Calculated properties

[HSE] Sb substituting for Sn in free-standing monolayer SnO (remark: a further charge may be stable): stable defect charge q (EF = midgap) = 1 e, most positive thermodynamically stable charge = 1 e, smallest stable q (signed) = -2 e
[r2SCAN-D4//ωB97X-D3(BJ)] gas-phase oxidative addition Ru(tmm)(CO)2 + CH3CH2I → Ru(C2H5)(tmm)I(CO)2, tmm: trimethylenemethane (remark: the same calculation in ωB97M-V missed its lab check on activation energies; backside and radical paths weren't searched): enthalpy of activation at 298 K (singlet pathway, from separated reactants) = 42.4 kJ mol⁻¹
[harmonic transition-state theory on optB88-vdW//rev-vdW-DF2] SiICH2CHCH2(ads) → CH2CHCH2(ads) + SiI(ads) on δ-Ni2Si(100) with Ni termination, axes b < a < c (remark: the same calculation in rev-vdW-DF2 missed its lab check on barriers; the saddle has no imaginary mode on a rigid slab; an earlier saddle may be higher): log10 of the forward rate coefficient in s⁻¹ at 200 °C = 6.0, log10 of the forward rate coefficient in s⁻¹ at 300 °C = 7.3, log10 of the forward rate coefficient in s⁻¹ at 400 °C = 8.2
[PBEsol ΔSCF on r2SCAN geometries] sandwich of non-crystalline Al2O3 between TiN(001) slabs (oxygen content raised by 5.2 atoms per nm²), Al atom (bonded to 4 O at 1.72 to 1.92 Å; 2.7 Å from the defect's centre; 5.3 Å into the amorphous Al2O3 from the electrode's outer plane) at an O vacancy (3.8 Å into the amorphous Al2O3 from the electrode's outer plane) in a stack (remark: atoms' shifts narrowly missed their lab check; one small model of the interface; the stack has a lower, rebuilt form; the frozen core made Al's shifts 12% off in test molecules): Al 2p CLS vs. the same atom with the defect absent = 0.53 eV, Al 2p core-level shift in the initial-state approximation, with respect to the same atom in the absence of the defect = 0.55 eV, final-state (screening) contribution to the Al 2p binding energy shift relative to the same atom in the defect-free structure = -0.02 eV
[CCSD(T)//ωB97X-D3(BJ)] gas-phase dissociative ionization e⁻ + TaCl2(NMe2) → TaCl2⁺ + NMe2 + 2 e⁻ (remark: not checked against measurements; a ground state's spin is unsure): thermodynamic threshold energy at 0 K = 11.92 eV
[rev-vdW-DF2//r2SCAN+rVV10] otherwise H-terminated Si(001)-(2×1) with rebonded SB steps, reaction BCl3(g) → BCl2* + Cl* (dissociative adsorption) at two neighbouring rebonded atoms at a step's foot (bare Si and bare Si), A = 4.73 nm² per surface cell (remark: not checked against measurements): E_rxn (product vs. separated reactants) = -2.61 eV
[r2SCAN+rVV10//rev-vdW-DF2] W(CH3)5* fragmentation step giving W(CH3)4* + CH3* on an W(110) slab (remark: this method puts whole depositions too far uphill): ΔrE for separately adsorbed species = -0.83 eV
[r2SCAN with HSE06 band edges + a polaron self-interaction correction] monoclinic Ga2O3, Be replacing Ga (Be_Ga), 4i site, CN = 4 (O), d_avg = 1.85 Å, optimal growth limit for incorporation, with μ_Be − μ_Be(elemental) = -4.85 eV and μ_Ga − μ_Ga(elemental) = -3.57 eV (remark: not checked against measurements): ΔEf(q = 0) with the Fermi energy at the VBM = 1.93 eV
[HSE06 on r2SCAN geometries] InGaZnO4 quenched into the amorphous state at 270 K ps⁻¹, In atom (neighbours O at 2.10, 2.16, 2.22, 2.23, 2.24 and 2.27 Å; nearest metal Zn at 3.10 Å; 5.0 Å from the defect) at an O vacancy (charge +1; the missing O was bonded to 2 In, 1 Ga and 1 Zn; nearest metals Ga at 1.9 Å, Zn at 2.0 Å, In at 2.2 Å, In at 2.3 Å and Ga at 3.7 Å) (remark: not checked against measurements; a learned potential made the glass; it may ionize in a larger cell; this method's Ga and In couplings were 30 to 70% too small in two measured radicals; the isotropic part lacks core polarization; this form is never the stable one in HSE06): a_iso(¹¹⁵In) = 248 MHz, A_min(¹¹⁵In) (hyperfine principal value of smallest magnitude) = 244 MHz, intermediate-magnitude principal value of the ¹¹⁵In hyperfine tensor = 245 MHz, largest-magnitude eigenvalue of the In-115 hyperfine matrix = 255 MHz
[r2SCAN+rVV10] 0.25 ML O(hcp)-(2×2)/Ru(0001) + 11.9 F(ads) per nm², reaction 1/2 F2(g) → F(surface), surface area of 1.01 nm² per cell (remark: this method missed its lab check; a rebuilt layer, which a real surface needn't reach): ΔEr averaged over coverage from 0 to this value = -2.81 eV, mean ΔE_rxn from 7.9 nm⁻² up to this coverage = -2.14 eV
[PBEsol on HSE06 geometries] beta-Si3N4, Ta at an interstitial site (Ta_i), charge +3, spin 1, about S6 symmetry, nucleus: Si with 4 N at 1.72 to 1.75 Å, 4.55 Å from the atom with the most spin, mean of 6 alike (remark: the isotropic part lacks core polarization): isotropic ²⁹Si hyperfine parameter A_iso = -0.74 MHz, anisotropic ²⁹Si hyperfine constant b (A∥ = a + 2b) = -0.12 MHz
[PBEsol + Boltzmann transport with a constant relaxation time] orthorhombic LaIrIn2 intermetallic (space group No. 63), DFT-r2SCAN optimised structure, a0 < c0 < b0 (remark: the same calculation in r2SCAN missed its lab check on Hall coefficients for a constant mean free path; the mean Hall coefficient's sign depends on the scattering that is assumed): normal Hall coefficient at 295 K (low field along a, negative for n-type conduction) = -2.29 ×10⁻¹⁰ m³/C, ordinary RH (B ∥ b, B → 0, 295 K) = 2.45 ×10⁻¹⁰ m³/C, low-field ordinary Hall coefficient RH at 295 K for B ∥ c = 0.388 ×10⁻¹⁰ m³/C, ordinary ⟨RH⟩ (295 K, B → 0, orientation average) = 0.180 ×10⁻¹⁰ m³/C
[GGA-PBEsol] Li2AgIn (space group F-43m) (remark: not checked against measurements): resistivity–mean free path product, constant-λ approximation = 9.59 ×10⁻¹⁶ Ω m²
[transition-state theory on optB88-vdW//r2SCAN+rVV10] amorphous Al2O3 with 7.2 OH per nm², reaction [C2H3O2]* + Mo(cht)(CO)3 → [C2H3O2]Mo(cht)(CO)2* + CO (Mo(cht)(CO)3 = tricarbonyl(cycloheptatriene)molybdenum) at a full inhibitor layer of acetic acid (bound by AcOH + OH* → C2H3O2* + H2O; 5.4 per nm²), 1.11 nm² cell, gas at 10 Pa (remark: not checked against measurements; an unconfirmed saddle; one patch of a glass that a learned potential made; the reference layer relaxed to a lower form; the slab has a lower form; with estimated vibrations): Arrhenius activation energy Ea with the adsorbed state as initial state, T = 250 °C = 1.67 eV, log10(k/s⁻¹) from the adsorbed state at 250 °C = -2.7, log10 kr (reverse reaction, kr in s⁻¹) at 250 °C = 8.0, log10 of the reactive sticking probability at 250 °C = -13.2
[RPBE] hcp Co (space group No. 194), substitutional Fe impurity (Fe_Co) (remark: this method missed its lab check): algebraically smallest eigenvalue of Pij, the elastic dipole tensor (positive if the crystal expands) = 0.8 eV, intermediate principal elastic dipole component (sign convention: positive = expansive) = 0.8 eV, largest eigenvalue of the defect force-dipole tensor (positive when the defect expands the lattice) = 2.4 eV
[RPBE on r2SCAN+rVV10 geometries] Cu(001)/Pca2_1-Hf0.5Zr0.5O2(001)/Cu(001) junction in short circuit, tFE = 8 cation layers, ordered alloy, Cu (FCC) strained to match the FE, single domain, abrupt metal/FE interfaces, P = 0 for cubic fluorite (remark: the same calculation in r2SCAN+rVV10 missed its lab check; includes any change in the interface's bonding): n-type Schottky barrier for P away from the electrode relative to P toward it = -0.06 eV
[ωB97X-D3(BJ)] the reactant complex of the gas-phase ligand exchange MoCl5 + SiH3N(CH3)2 → Mo(N(CH3)2)Cl4 + SiH3Cl, doublet: r(Si–Cl) for the bond made in the reaction = 3.02 Å, Mayer bond index of the Si-Cl bond that the reaction creates = 0.09
[r2SCAN+rVV10 on rev-vdW-DF2 geometries] bare TiN(100), ordered monolayer of the sulfonic acid C12H26O3S (R-SO3H → RSO3* + ½ H2, R = dodecyl) (remark: this kind of calculation missed its lab check): surface coverage that minimizes the energy per molecule (out of 3.2, 3.74 and 4.48) = 4.48 molecules/nm²
[optB88-vdW//rev-vdW-DF2] adlayer of Cp on Si-terminated hexagonal MoSi2(10-11), in-plane cell area 1.07 nm² (remark: not checked against measurements): average formation energy per adsorbed species at 0.9 per square nanometre, relative to CH4 and H2 in the gas phase = 5.36 eV, average formation energy per adsorbed species at 1.9 per square nanometre, relative to CH4 and H2 in the gas phase = 5.47 eV, average formation energy per adsorbed species at 2.8 per square nanometre, relative to CH4 and H2 in the gas phase = 5.59 eV, average formation energy per adsorbed species at 3.7 per square nanometre, relative to CH4 and H2 in the gas phase = 5.60 eV, average formation energy per adsorbed species at 5.6 per square nanometre, relative to CH4 and H2 in the gas phase = 6.20 eV
[r2SCAN on r2SCAN+rVV10 geometries] bare Mo(110), N atom (in C4H12N2Sn; bonded to 2 C and Sn) of reacted Sn(NMe2)4 (split into C4H12N2Sn (on Mo) and 2 × C2H6N (on Mo)), coverage 0.89 per nm² (remark: other products may be lower): Q_Bader of N (ground state) = -1.24 e
[rev-vdW-DF2//r2SCAN+rVV10] otherwise hydrogen-covered silicon (001)-(2×1) surface, reaction SiH3CH3(g) → SiH3* + CH3* (dissociative adsorption) at the two atoms of one dimer (bare Ge and bare Ge), A = 2.36 nm² per surface cell (remark: not checked against measurements): ΔE_ads before reaction (negative if bound) = -0.45 eV, E_rxn (product vs. separated reactants) = -1.45 eV
[transition-state theory on ωB97M-V//r2SCAN+rVV10] amorphous SiO2 with 4.1 OH/nm², reaction O-H* + Ru(EtCp)2 → O-Ru(EtCp)* + EtCpH (Ru(EtCp)2 = bis(ethylcyclopentadienyl)ruthenium) at a full inhibitor layer of dichlorodimethylsilane (bound by SiMe2Cl2 + H* → SiC2H6Cl* + HCl; 2.8 per nm²), less one molecule per cell,, 1.45 nm² surface unit cell, gas-phase pressure of 10 Pa (remark: not checked against measurements; one patch of a glass that a learned potential made; the slab has a lower form; with estimated vibrations): Arrhenius activation energy Ea with the adsorbed state as initial state, T = 250 °C = 2.80 eV, log10(k/s⁻¹) from the adsorbed state at 250 °C = -15.9, log10 kr (reverse reaction, kr in s⁻¹) at 250 °C = 5.8, −kB d ln k_des/d(1/T) of the gaseous product at 250 °C = 0.72 eV, log10 k_des (k_des in s⁻¹) for the gaseous product at 250 °C = 10.8, log10 of the reactive sticking probability at 250 °C = -25.7
[scalar-relativistic r2SCAN] P + Ru system (two neutral atoms in free space), for the lowest-energy unrestricted determinant found: ⟨S^2⟩ at 0.2 Å separation = 0.78, ⟨S^2⟩ at 0.25 Å separation = 0.79, ⟨S^2⟩ at 0.3 Å separation = 0.81, ⟨S^2⟩ at 0.35 Å separation = 3.76, ⟨S^2⟩ at 0.4 Å separation = 3.75, ⟨S^2⟩ at 0.45 Å separation = 3.75
[r²SCAN] cubic hafnium nitride HfN (space group No. 225), mode I cleavage on (100), both surfaces Hf–N terminated, initial interplanar distance 2.26 Å at the cleavage plane: areal density of broken bonds = 19.6 per nm², longitudinal elastic constant normal to the plane = 643 GPa
[rev-vdW-DF2//r2SCAN+rVV10] bare Ge(100) in the p(2×2) buckled-dimer reconstruction, reaction GeCl4 → GeCl3* + Cl*, A = 1.28 nm² per cell (remark: not checked against measurements): ΔE, separated reactants → adsorbed products = -2.29 eV
[GGA-PBEsol] monoclinic Hf0.5Zr0.5O2, space group P21/c, with Ce substituted on 6.25% of the cation sublattice, coherent with the (001) plane of the polar phase at +1% biaxial strain, in its own most stable orientation, one SQS supercell (Hf15Zr15Ce2O64) (remark: not checked against measurements): average low-frequency dielectric constant at constant strain = 21.0, static κ normal to the film at fixed strain, long axis out-of-plane, 2-fold axis in-plane = 17.5, ⟨ε∞⟩ = 5.31, smallest eigenvalue of the static εr tensor at zero strain change = 17.2, middle eigenvalue of the static dielectric tensor at fixed strain = 22.5, largest principal static relative permittivity ε^S = 23.5
[optB88-vdW//rev-vdW-DF2] Al(N(CH3)2)2 + ScBr3 → Al(N(CH3)2)2Br + ScBr2 (all species adsorbed, Al3Sc(111), Al/Sc termination) (remark: this method puts whole depositions too far uphill): ΔrE for separately adsorbed species = 0.69 eV
[PBE0-D3(BJ) on r2SCAN+rVV10 geometries] Al2SiO5 glass, one N2 molecule, at the migration bottleneck of one glass model, inside a ring with 4 Al, 2 Si and 6 O members, centred 1.57 Å from the nearest atom before gas insertion, tightest contact 2.40 Å from guest N to host O (remark: not checked against measurements; a learned potential made the glass; bonds of the glass change; a lower path may be missing): permeation barrier (highest point on the lowest-barrier path through the glass, relative to the free gas) = 3.21 eV, ETS − E_min for diffusion (TS: highest point of the easiest path through the glass, min: lowest-energy site) = 3.08 eV
[r2SCAN+rVV10] LaF3(0001), ligand transfer F* + AlCl(CH3)2 → CH3* + AlFCl(CH3), which hands CH3 to a top La atom (originally bonded to 9 F), surface area of 1.33 nm² per cell: carbon-lanthanum distance in the transition-state geometry, for the bond that forms = 2.60 Å, aluminum-fluorine distance in the transition-state geometry, for the bond that forms = 1.75 Å, Al-C separation at the saddle point (bond broken in the reaction) = 2.84 Å, r‡(F-La), shorter of two cleaved bonds = 2.41 Å, F–La distance at the saddle point, longer of two bonds broken by the reaction = 2.58 Å, lower bound on the imaginary frequency of the transition state = 155 1/cm
[r2SCAN-D4//ωB97X-D3(BJ)] the gas-phase dissociative ionization e⁻ + C5F12 → n-C3F7⁺ + C2F5 + 2 e⁻, parent molecule: perfluoropentane: thermodynamic threshold energy at 0 K = 12.50 eV
[r²SCAN] 4H-SiC, B replacing Si (B_Si), at a hexagonal (h) Si lattice site, total spin moment 1 μB in the 0 charge state and 0 μB in the -1 charge state (remark: from an extrapolated curve; such values missed their lab check): Franck–Condon energy EFC in final charge state 0, from the ground-state geometry of initial charge state -1 = 0.49 eV, Huang–Rhys S of the final charge state 0 after a vertical transition at the geometry of charge state -1 = 13
[ωB97X-D3(BJ)] gaseous MoMeF5⁻, doublet, anion of: pentafluoro(methyl)molybdenum: maximum F–Mo–F valence angle = 172 deg